Calculated properties

Task: estimate the r2SCAN result for Cu6FePd12 in R-3.
Answer: magnetic moment 0.28 μB per atom